InGa₄P₃As₂ (Imm2, #44) by rMGGAC -> calculated VBM–CBM gap 2.09 eV